Calculated properties

According to transition-state theory on optB88-vdW//r2SCAN+rVV10 (no better than guessing on published processes), the initial uptake of tetrakis(dimethylamido)hafnium after the inhibitor aniline (100 Pa; a layer with a one-molecule gap in each cell wherever it stays) on bare W(110) versus amorphous Si3N4 with 4.3 NH2 and 4.3 NH per nm² (p_precursor = 10 Pa) (remark: r2SCAN+rVV10 missed its lab check on sticking probabilities; first steps on ideal surfaces, not a film's selectivity; one patch of a glass that a learned potential made; the slab has a lower form; this approach missed its lab check on selectivity; uptake on W(110) may be too high) has a log10 of the uptake rate on W(110) over that on Si3N4 (150 °C) of 0.3, a log10 of the uptake rate on W(110) over that on Si3N4 (250 °C) of 1.9 and a log10 of the uptake rate on W(110) over that on Si3N4 (350 °C) of 3.3.